First-principles data

- Pt<sub>3</sub>Fe (Cmmm), (001)-plane biaxial strain: +4.5%: DFT (PBEsol) longest Fe–neighbour distance in the first coordination sphere 2.838 angstrom, perpendicular strain ε<sub>⊥</sub> along the (001) normal -2.807 %
- GaSe, sheet, +2% biaxial strain in its plane: HSE06@PBE computed electronic band gap 2.51 eV